DFT results

| formula | symmetry | functional | mean Bader basin volume V_Bader of La [Å^3] | mean Bader basin volume V_Bader of Ni [Å^3] | mean Bader basin volume V_Bader of Zn [Å^3] |
|---|---|---|---|---|---|
| LaNiZn11 | C2/m | r2SCAN meta-GGA | 21.4 | 13.8 | 14.9 |